Compound  Space group  System  Functional  Calculated maximum gap around the Fermi energy [eV]  Calculated E_gap (HOMO-LUMO) [eV]  measured
cubic SrTiO3  Pm-3m  indium incorporated on the titanium sublattice, In doping level: 25%  GGA-PBEsol  2.735  0.000  undoped SrTiO3 (perovskite, Pm-3m): band gap 3.1 eV (indirect)